With r2SCAN on r2SCAN+rVV10 geometries, we obtain for the reaction Si-CH3 + H2 → Si-H + CH4 of one molecule with one Si-CH3 bond in amorphous organosilicate dielectric (SiCOH) averaging 0.67 methyl groups per silicon atom (simulated as Si$_{27}$C$_{18}$O$_{45}$H$_{54}$) (at one 1.84 Å bond picked for a low transition state, with the attacked Si bonded to 3 O and 1 C, and the leaving C to 3 H and 1 Si at angles of 110°, 111° and 112° to the bond) (remark: not checked against measurements; the glass is a bond-switching model) an energy of the molecule beside the bond before it reacts (relative to the free gas and the empty glass) of -0.03 eV.